First-principles data

[LAK on r2SCAN+rVV10 geometries] 2H-WSe₂:P (P63/mmc, [P] = 3.2×10²⁰ cm⁻³, 1% of Se sites), bulk layered crystal, periodic array of neutral dopants, at the undoped r2SCAN+rVV10 lattice, no spin-orbit coupling (remark: not checked against measurements): undoped-host energy of the conduction valley 0.25 of the way from K toward H, measured from the CBM = 0.260 eV, doped-minus-undoped energy of the conduction valley at 0.25 of the way from K to H relative to the conduction band edge = -0.005 eV, depth of the K valence valley below the VBM, undoped host = 0.223 eV, Δ depth of the K valence valley below the valence band edge, doped vs. undoped = 0.029 eV